A vacancy on the Ga sublattice in YAg2GaS4 (P1, No. 1) (site 1a at 0.43 0.55 0.52) was studied in r2SCAN with HSE06 band edges (remark: further charges may be stable), where its unpaired electrons (charge +1) equals 0.00, its unpaired electrons (charge -1) equals 0.00, its unpaired electrons (charge -2) equals 1 and its unpaired electrons (charge -3) equals 0.00.
Within r2SCAN with HSE06 band edges, a Li dopant on a Sr site in Sr3GeO5 (P4/ncc, No. 130) (site 8f at 0.06 0.94 0.25) (remark: further charges may be stable) is found to have a unpaired electrons (charge 0) of 1 and a unpaired electrons (charge -1) of 0.00.
F on O's site in BaWO4 (P21/c) (site 4e at 0.14 0.75 0.71) was studied in r2SCAN with HSE06 band edges (remark: further charges may be stable), where its unpaired electrons (charge +1) equals 0.00 and its unpaired electrons (charge 0) equals 1.
Within r2SCAN with HSE06 band edges, an interstitial H atom in Ba6SnNb4O18 (R-3m, No. 166) is found to have a unpaired electrons (charge +1) of 0.00, a unpaired electrons (charge 0) of 1 and a unpaired electrons (charge -1) of 0.00.
A vacancy on the Nb sublattice in Cu6NbVTe8 (P-42m, No. 111) was studied in r2SCAN+rVV10 with HSE06 band edges (remark: further charges may be stable), where its unpaired electrons (charge +1) equals 0.00, its unpaired electrons (charge 0) equals 1, its unpaired electrons (charge -1) equals 2 and its unpaired electrons (charge -2) equals 3.
An As dopant on a S site in GaS (R-3m, No. 166) was studied in r2SCAN+rVV10 with HSE06 band edges, where its unpaired electrons (charge 0) equals 1 and its unpaired electrons (charge -1) equals 0.00.
Within r2SCAN+rVV10 with HSE06 band edges, a Sr dopant on an In site in InP is found to have a unpaired electrons (charge +1) of 0.00, a unpaired electrons (charge 0) of 1 and a unpaired electrons (charge -1) of 0.00.
Within r2SCAN+rVV10 with HSE06 band edges, a Sn dopant on an As site in CsCdAsSe3 (P21/c, No. 14) is found to have a unpaired electrons (charge +1) of 0.00, a unpaired electrons (charge 0) of 1 and a unpaired electrons (charge -1) of 0.00.
Within r2SCAN with HSE06 band edges, a vacancy on the Ag sublattice in AgPtO2 (P2/m, No. 10) (site 1c at 0 0 0.5) (remark: further charges may be stable) is found to have a unpaired electrons (charge 0) of 1 and a unpaired electrons (charge -1) of 0.00.
Interstitial Si in andalusite (Al2SiO5) was studied in r2SCAN with HSE06 band edges, where its unpaired electrons (charge +4) equals 0.00, its unpaired electrons (charge +2) equals 0.00, its unpaired electrons (charge +1) equals 1, its unpaired electrons (charge 0) equals 0.00, its unpaired electrons (charge -1) equals 1 and its unpaired electrons (charge -2) equals 2.
A Cl dopant on an O site in ZnO2 (Pa-3, No. 205) was studied in r2SCAN with HSE06 band edges, where its unpaired electrons (charge +1) equals 0.00, its unpaired electrons (charge 0) equals 1 and its unpaired electrons (charge -1) equals 0.00.
A Sn dopant on an In site in YSc2In3Se6 (C2/m, No. 12) (site 2d at 0 0.5 0.5) was studied in r2SCAN+rVV10 with HSE06 band edges (remark: further charges may be stable), where its unpaired electrons (charge +1) equals 0.00, its unpaired electrons (charge -1) equals 2 and its unpaired electrons (charge -3) equals 0.00.